formula  symmetry  functional  remark  formation energy [eV per atom]
monoclinic Ca2ZnNSb  P2_1/m  SevenNet-0 (machine-learned potential)  -  -0.80
CoNi3Cu2  P3m1  PBEsol  -  0.01
monoclinic MgZnSn2P4O16  C2/m  r2SCAN  -  -2.34
tetragonal K3Zn2F7  I4/mmm  LAK  doubtful: it includes the strain energy of another functional's geometry  -3.00
tetragonal ZrNi2Si3  I4/mmm  PBEsol  -  -0.78
tetragonal HfPd8  I4/mmm  HSE06  -  -0.56
LaY2Al3O9  Cm  LDA  doubtful: it includes the strain energy of another functional's geometry  -3.43
CaCu4As2  P42/mnm  rev-vdW-DF2  doubtful: it includes the strain energy of another functional's geometry  -0.37
tetragonal HfTaGe  I4/mmm  HSE06  -  -0.67
monoclinic CsZnAlP2  C2/m  PBEsol  -  -0.49
Zn3Hg2S4Se  I-4m2  PET-OMat-S (machine-learned potential)  -  -0.52
monoclinic Sn4Si9C  Cm  r²SCAN+SOC  doubtful: it includes the strain energy of another functional's geometry  0.25